{"formula": "Ba3InSe4Br", "sg": "Fmmm", "case": "S substituting for Br, 1 in 4", "xc": "r2SCAN", "calculated largest energy gap near the Fermi level [eV]": 2.804, "calculated electronic gap between occupied and empty levels [eV]": 0.000}
{"formula": "Sc8P3Te3S", "sg": "R-3m", "case": "neutral native S interstitial, 30-atom supercell", "xc": "HISS", "density of states within about 0.4 eV of the Fermi energy [states/eV per atom]": 0.350}
{"formula": "Nb6Mo5Rh", "sg": "Immm", "case": "(001) surface, 6.8 Å film", "xc": "PBEsol", "work function φ [eV]": 4.8}
{"formula": "delta-GaSe", "sg": "P63mc", "case": "Te substituting for Se (site 3 of 4), 1 in 24", "xc": "r²SCAN+D3(BJ)", "unit cell dimension a [angstrom]": 3.767, "cell parameter along the c axis [angstrom]": 32.30, "average distance from the impurity site to the 3 nearest atoms [angstrom]": 2.620, "lattice volume change on a per-atom basis [%]": 1.034}
{"formula": "YScIr", "sg": "Pnma", "case": "(001) surface, film thickness 4.3 Å", "xc": "r²SCAN+rVV10", "density of states within about 0.2 eV of the Fermi energy [states/eV per atom]": 0.699}
{"formula": "Ta5Mo3", "sg": "P4/mmm", "case": "(110) surface, film thickness 11.4 Å", "xc": "HSE06", "calculated band gap [eV]": 0.0}
{"formula": "Ni6In2N", "sg": "Fm-3m", "case": "Ge-on-In substitution, 1 of 8 replaced", "xc": "r2SCAN", "unit cell dimension a [angstrom]": 7.503, "average distance from the impurity site to the 12 nearest atoms [angstrom]": 2.576, "lattice volume change on a per-atom basis [%]": -1.129}
{"formula": "SrTa2O6", "sg": "C2/m", "xc": "PBEsol", "ΔH_f [eV/atom]": -3.1}
{"formula": "CoGaGe", "sg": "Pnma", "xc": "MACE-MPA-0 (machine-learned potential)", "B_0 [GPa]": 116}
{"formula": "Zn2In2S5", "sg": "R3m", "case": "P-on-S substitution (next to 1 Zn), 1 of 20 replaced", "xc": "rVV10", "remark": "doubtful: the moment doesn't fit the electron count, so bands are partly filled on this k-mesh", "net spin magnetic moment per cell [μ_B]": 0.558, "largest atomic spin magnetic moment [μ_B]": 0.139}
{"formula": "MnRhCoGe", "sg": "F-43m", "xc": "HSE06", "B_0 [GPa]": 158}
{"formula": "Pd3CuGa2", "sg": "Ibam", "case": "(010) surface, film thickness 19.7 Å", "xc": "r2SCAN", "work function φ [eV]": 4.8}
{"formula": "Co2PdNi", "sg": "I-4m2", "case": "(100) surface, 5.4 Å film", "xc": "PET-OMat-S (machine-learned potential)", "surface energy [J m-2]": 2.2}
{"formula": "YLu2TaO7", "sg": "Cmcm", "case": "Hf-on-Lu substitution, 1 of 8 replaced", "xc": "PBEsol", "net spin magnetic moment per cell [μ_B]": 1, "largest atomic spin magnetic moment [μ_B]": 0.145}
{"formula": "La4CSe3", "sg": "P2/c", "xc": "HSE06", "calculated band gap [eV]": 0.0}
{"formula": "Hf4ZrC2N3", "sg": "C2/m", "case": "(100) surface, 14.0 Å film", "xc": "HSE12", "density of states within about 0.2 eV of the Fermi energy [states/eV per atom]": 0.152}